Calculated properties

compound  space group  method  remark  total magnetic moment per atom [μB/atom]
SmRu2Si2  I4/mmm  r²SCAN  4f moments left out  0.00
K3TaO4  Fmm2  HSE06  -  0.00
Cd3ZnO4  Pmn21  HSE06  -  0.00
Zr7Te  Fm-3m  r²SCAN  -  0.00
Ti3Te2  I4/mmm  r²SCAN+D4  -  0.00
Heusler YCu2In  Fm-3m  r²SCAN  -  0.00
AsSe2  C2  r²SCANh  -  0.00
LiMnTiO4  P4_322  r²SCAN+U  -  0.00
Sc2SBr2  P3m1  rev-vdW-DF2  -  0.00
CaAg2Te2  P-3m1  r²SCAN  -  0.00
tricalcium aluminate  I4/mmm  PBE0  -  0.00
Y2Te2Se  Immm  HSE06+D3  -  0.00
Ba2YMn3O7  Pmmm  r²SCAN  the magnetic order is undecided  0.26
Zn2SiO4  Pbca  r²SCANh  -  0.00
HgIn2O4  Fd-3m  r²SCAN  -  0.00
rhombohedral K2Sn2O3  R-3m  HSE06  -  0.00